First-principles data

r2SCAN+D3(BJ) gives ordered W0.5Mo0.5S2 (space group No. 187) (-1% uniaxial strain parallel to [11-20]) a strain energy of 1.394 meV atom⁻¹ and a uniaxial normal stress (compression negative) of -2.400 GPa. DFT (r2SCAN) gives La2AgCu (space group P4/mmm) a lattice parameter a of 3.727 angstrom, a lattice parameter c of 7.453 angstrom, a mass density of 7.207 g/cm^3 and a mean nearest-neighbor separation of 3.190 angstrom. DFT-PBEsol gives ordered Zn0.5Cd0.5PbP1.5As0.5 (space group No. 1) a heat of formation of 0.07 eV per atom. rVV10 predicts that Sr2BaI6 (space group No. 166) (remark: without LO-TO splitting) has a top zone-centre optical mode of 143 cm^-1.